DFT results

## LiSr2AlBi2H2 (P-4m2)
HSE06 hybrid DFT results
remark: with a line 96% as strong at 775 cm⁻¹
position of the strongest IR peak (HSE06): 722 1/cm

## Ag2CuAsSe2S2 (Pmn21)
HSE06 hybrid DFT results
position of the strongest IR peak (HSE06): 351 1/cm
band strength A of the most intense infrared absorption with the HSE06 hybrid functional: 383 km/mol per formula unit
total IR intensity per unit volume (HSE06): 5.86 km/mol per Å³
HSE06-calculated ratio of the strongest infrared line's strength to the summed strength of all lines: 36 %
HSE06 maximum zone-center phonon frequency without the non-analytical term correction: 366 1/cm